We ran PET-MAD-S 1.6 (machine-learned potential) on a neutral lead monovacancy (V_Pb) in antiperovskite La3PbC (40-atom cell, from the pure elements) and found that its E_form is 3.54 eV.

When ZrV3C4 (R-3m) is calculated with PET-MAD-S 1.6 (machine-learned potential), the B0 is 238 GPa.

When Pb3Sn2STe4 (R3m) is calculated with vdW-DF2 (remark: doubtful), the hole effective mass (harmonic mean over directions) is 0.130 m₀.

When a copper substitutional on cadmium (Cu_Cd) (site 4 of 5) in cadmium mercury selenide (Cd5HgSe6) (Cm) (1 in 15) is calculated with WC (remark: doubtful), the total spin moment ms of the cell is 0.000 μ_B and the highest spin magnetic moment among all atomic sites is 0.000 μ_B.

When ordered PdGeSe0.25S0.75 (P1) is calculated with r2SCAN, the mixing energy relative to PdGeS and PdGeSe in the Pca21 structure is 6.963 meV/atom.

We ran r2SCAN+D3(BJ) on the (1 0 0) facet of silver copper tin selenide (Ag2CuSnSe4) (I-4) (8.8 Å film) (remark: doubtful: it includes the strain energy of another functional's geometry) and found that its E_surf is 0.67 J/m2.

When intermetallic Sc2PdGa3 (P6_3/mmc) is calculated with PBEsol, the density of states within about 0.4 eV of the Fermi energy is 0.784 states/eV per atom.

We ran r2SCAN on the (10-10) surface of Y2MnGa3 (P63/mmc) (14.3 Å film) and found that its nearest-neighbor distance averaged over all atoms is 2.815 Å, its film thickness measured between the outermost atomic centers is 13.11 Å and its shortest nearest-neighbor distance is 2.644 Å.